Computed values

formula & space group & theory & V/N [Å³ per atom] \\
\hline
cubic Zn6WO8 & Fm-3m & PET-OMAD-S (machine-learned potential) & 10.8 \\